Calculated properties

Na4Mn4P3N [C2/m] was studied in DFT (r2SCAN), where its average volume per atom equals 18.0 Å3/atom.

CsTlHfF6 [P3m1] was studied in DFT (r2SCAN), where its average volume per atom equals 18.4 Å3/atom.